DFT results

gaseous Hf(NHtBu)4 was studied in PBE0-D3(BJ), where its electric dipole moment equals 0.00 D, its ε_HOMO equals -6.05 eV, its calculated HOMO-LUMO separation equals 5.69 eV, its ZPVE equals 1441.9 kJ mol⁻¹, its standard entropy S° at 298 K equals 782 J/(mol K) and its harmonic vibrational frequency of the most intense IR band equals 1252 cm⁻¹.

gaseous RuO(dmbd)(CO)2 (dmbd: 2,3-dimethylbutadiene) was studied in ωB97X-D3(BJ), where its dipole moment μ equals 4.21 D.

gaseous Al(C2H5)2Cl was studied in PBE0-D3(BJ), where its dipole moment μ equals 2.15 D, its ε_HOMO equals -7.33 eV, its calculated HOMO/LUMO gap, ΔE(H-L) equals 6.65 eV, its zero-point vibrational energy equals 343.1 kJ mol⁻¹ and its standard entropy S° at 298 K equals 403 J/(mol K).

gaseous Mg(vinyl)Cl (name: chloro(vinyl)magnesium) was studied in ωB97M-V without VV10//ωB97X-D3(BJ), where its μ equals 2.03 D.

gaseous MgClI was studied in PBE0-D3(BJ), where its electric dipole moment equals 0.52 D, its ε_HOMO equals -7.90 eV, its calculated HOMO-LUMO separation equals 6.03 eV, its ZPVE equals 5.8 kJ mol⁻¹, its standard entropy S° at 298 K equals 294 J/(mol K) and its harmonic vibrational frequency of the most intense IR band equals 558 cm⁻¹.

Within scalar-relativistic r2SCAN, an isolated pair of neutral Ca and Cs atoms (lowest electronic state found, positive if the Cs end is positive) is found to have a dipole moment with the atoms 2 Å apart of 1.33 D, a dipole moment with the atoms 2.2 Å apart of 2.77 D, a dipole moment with the atoms 2.4 Å apart of 4.26 D, a dipole moment with the atoms 2.6 Å apart of 5.26 D, a dipole moment with the atoms 2.8 Å apart of 5.84 D and a dipole moment with the atoms 3 Å apart of 6.18 D.

gaseous RuH(CH3O)(PhEt) (PhEt: ethylbenzene) was studied in ωB97X-D3(BJ), where its dipole moment μ equals 3.32 D.

gaseous AlH2Br was studied in PBE0-D3(BJ), where its dipole moment μ equals 1.18 D, its ε_HOMO equals -8.26 eV, its calculated HOMO/LUMO gap, ΔE(H-L) equals 6.51 eV, its zero-point vibrational energy equals 36.9 kJ mol⁻¹ and its standard entropy S° at 298 K equals 265 J/(mol K).